Task: estimate the HSE06 on r2SCAN+rVV10 geometries result for a free-standing (001) film of 6 cation layers cut from monoclinic (P21/c) ZrO2 (with 2 HF taken up on each face per 27 Å² cell) (remark: not checked against measurements; sensitive to the arrangement of H).
Answer: vacuum-level difference ΔE_vac between the two sides (absolute value) 0.00 eV and IE shift vs. bare film (from bulk E_v, avg. of both faces) -0.22 eV

Task: estimate the r2SCAN on r2SCAN+rVV10 geometries result for a vacuum-separated HfO₂ (101) slab containing 5 cation planes and constructed from the tetragonal structure (space group P42/nmc) (hkl in the 3.6 × 3.6 × 5.2 Å cell setting, 4 HF/45 Å² adsorbed on each face) (remark: not checked against measurements; it may have no barrier to the lower form; sensitive to the arrangement of H; only metastable).
Answer: vacuum-level difference ΔE_vac between the two sides (absolute value) 0.06 eV

Task: estimate the r2SCAN on r2SCAN+rVV10 geometries result for a free-standing (100) film of 6 cation layers cut from antipolar orthorhombic (Pbca) Hf0.5Zr0.5O2 (indexed on a 10.0 × 5.2 × 5.1 Å cell, Hf and Zr in alternate planes, with 1 × (O replaced by NH) on each face per 27 Å² cell) (remark: not checked against measurements; sensitive to the arrangement of H).
Answer: vacuum-level difference ΔE_vac between the two sides (absolute value) 0.00 eV